LaIr$_2$GaGe [P4/nmm, #129]; DFT-PBEsol; density of states within about 0.4 eV of the Fermi energy 0.575 states/eV per atom
Y4SiSeS2 [P2/m], Zr substituting for Y (next to 3 S, 1 Se and 2 Si), 1 in 16; DFT-PBEsol; density of states within about 0.4 eV of the Fermi energy 0.346 states/eV per atom